Calculated properties

- hexagonal LuPdAl (P-62m, No. 189), (10-10)-oriented surface, slab thickness = 18.6 Å: DFT (r2SCAN) D(E) averaged from about 0.2 eV below to about 0.2 eV above E<sub>F</sub> 0.622 states/eV per atom
- Ca4MgAu (F-43m), Cu substituting for Mg, 1 in 4: hybrid DFT (HSE06) energy of substitution 0.5 eV
- Ni3Bi2Te2, (001) film, about 12 Å thick (on the ordered crystal's own axes), with P for the outermost Bi: DFT (r2SCAN) D(E) averaged from about 0.2 eV below to about 0.2 eV above E<sub>F</sub> 0.652 states/eV per atom
- trigonal Sn<sub>3</sub>Ge<sub>3</sub>Se<sub>5</sub>Te (P3m1, No. 156): DFT (r2SCAN) cell parameter a 4.107 Å, unit-cell parameter c 21.96 Å
- orthorhombic ordered Cs<sub>0.5</sub>Li<sub>0.5</sub>Br (Immm, No. 71): sX-LDA calculated band gap 5.0 eV
- hexagonal Ti<sub>4</sub>SnBiN<sub>2</sub> (P-6m2, No. 187), (11-20)-oriented surface, slab thickness = 6.4 Å: MACE-MPA-0 (machine-learned potential) γ<sub>surf</sub> 1.3 J/m2
- bcc Na, point defect Bi<sub>Na</sub>, 1-in-32 replacement: r2SCAN+SOC (remark: doubtful: the k-mesh, or the interpolation on it, may be too coarse) D(E) averaged from about 0.4 eV below to about 0.4 eV above E<sub>F</sub> 0.466 states/eV per atom
- Ca2MgIn6 (P-3m1): DFT (PBEsol) formation energy per atom -0.3 eV per atom
- tetragonal MgAu<sub>6</sub> (P4/mmm, No. 123), point defect Ag<sub>Au</sub> (8-fold site), 1-in-24 replacement: DFT (r2SCAN) energy of substitution 0.0 eV
- ZrGa2Al3 (C2/c), (001) surface, 15.6 Å film: r2SCAN+SOC work function Φ 4.1 eV
- LuScS2Br2, I substituting for Br (next to 2 Lu) in a sheet, 1 in 12: DFT (PBEsol) (remark: doubtful) IP 6.6 eV
- hexagonal Tl<sub>3</sub>OAt (P6<sub>3</sub>/mmc, No. 194), neutral point defect At<sub>i</sub>, 30-atom cell, μ<sub>i</sub> = μ<sub>i</sub>(pure element): r2SCAN+D3(BJ)-ATM (remark: doubtful: it includes the strain energy of another functional's geometry) formation energy 1.6 eV
- CaMgYZn, film, in (110) orientation,, thickness ≈ 10 Å, Li substituted for the outermost Ca: hybrid DFT (HSE06) calculated band gap 0.0 eV
- tetragonal Ta<sub>2</sub>WCu (P4/mmm, No. 123), (110)-oriented surface, slab thickness = 9.2 Å: DFT (PBEsol) γ<sub>surf</sub> 2.7 J/m2
- orthorhombic RbMg<sub>2</sub>Hg<sub>2</sub>As<sub>3</sub> (Pmmm, No. 47): PET-MAD-S 1.6 (machine-learned potential) average volume per atom 26 Å^3/atom
- ScAl2Si (I-4m2), (100) surface, 5.8 Å film: DFT (PBEsol) work function Φ 3.9 eV